FeAmO$_{3}$ (Pnma)
functional: r2SCAN+U
average QTAIM charge of Fe: 1.88 e
average QTAIM charge of Am: 2.09 e
average QTAIM charge of O: -1.32 e

Ba$_{3}$Pd$_{2}$Ga$_{2}$ (Immm)
functional: r²SCAN
average QTAIM charge of Ba: 1.14 e
average QTAIM charge of Pd: -1.26 e
average QTAIM charge of Ga: -0.44 e

Ni2FeV3(PO4)6 (P1)
functional: r2SCAN+U
average QTAIM charge of Ni: 1.46 e
average QTAIM charge of Fe: 2.07 e
average QTAIM charge of V: 2.24 e
average QTAIM charge of P: 3.90 e
average QTAIM charge of O: -1.46 e

SrPdAgGa$_{2}$ (P4/nmm)
functional: r²SCAN
average QTAIM charge of Sr: 1.42 e
average QTAIM charge of Pd: -0.76 e
average QTAIM charge of Ag: -0.76 e
average QTAIM charge of Ga: 0.05 e

Na$_{4}$MnCl$_{6}$F (I-4m2)
functional: r2SCAN+U+rVV10
average QTAIM charge of Na: 0.89 e
average QTAIM charge of Mn: 1.64 e
average QTAIM charge of Cl: -0.72 e
average QTAIM charge of F: -0.90 e

NiCoSe$_{4}$ (P2/m)
functional: r2SCAN+rVV10
average QTAIM charge of Ni: 0.47 e
average QTAIM charge of Co: 0.54 e
average QTAIM charge of Se: -0.25 e

Sr$_{2}$PO$_{3}$N (Pnma)
functional: r²SCAN
average QTAIM charge of Sr: 1.62 e
average QTAIM charge of P: 3.73 e
average QTAIM charge of O: -1.60 e
average QTAIM charge of N: -2.16 e

Y$_{2}$Mn$_{5}$B$_{4}$ (Fmmm)
functional: r²SCAN
average QTAIM charge of Y: 1.66 e
average QTAIM charge of Mn: 0.26 e
average QTAIM charge of B: -1.15 e

ScAu$_{2}$Zn$_{4}$ (P4$_{2}$/mnm)
functional: r²SCAN
average QTAIM charge of Sc: 1.66 e
average QTAIM charge of Au: -1.31 e
average QTAIM charge of Zn: 0.24 e

YMn₆Ga₂Sn₄ (P6/mmm)
functional: r²SCAN
average QTAIM charge of Y: 1.61 e
average QTAIM charge of Mn: 0.27 e
average QTAIM charge of Ga: -0.78 e
average QTAIM charge of Sn: -0.42 e

La$_{2}$Ni$_{2}$Ga (P4/mbm)
functional: r²SCAN
average QTAIM charge of La: 1.24 e
average QTAIM charge of Ni: -0.88 e
average QTAIM charge of Ga: -0.73 e

MgPd$_{6}$Sb$_{2}$ (P-62m)
functional: r²SCAN
average QTAIM charge of Mg: 1.58 e
average QTAIM charge of Pd: -0.44 e
average QTAIM charge of Sb: 0.52 e

W$_{4}$Cr$_{3}$ (P6/mmm)
functional: r²SCAN
average QTAIM charge of W: -0.08 e
average QTAIM charge of Cr: 0.11 e

SrLaFeRuO$_{6}$ (Pc)
functional: r2SCAN+U
average QTAIM charge of Sr: 1.62 e
average QTAIM charge of La: 2.16 e
average QTAIM charge of Fe: 1.89 e
average QTAIM charge of Ru: 1.83 e
average QTAIM charge of O: -1.25 e

Rb$_{3}$Zr$_{2}$P$_{5}$S$_{18}$ (Cc)
functional: r2SCAN+rVV10
average QTAIM charge of Rb: 0.87 e
average QTAIM charge of Zr: 2.17 e
average QTAIM charge of P: 1.64 e
average QTAIM charge of S: -0.84 e

Nb$_{14}$MoPd (P4/mmm)
functional: r²SCAN
average QTAIM charge of Nb: 0.15 e
average QTAIM charge of Mo: -0.68 e
average QTAIM charge of Pd: -1.36 e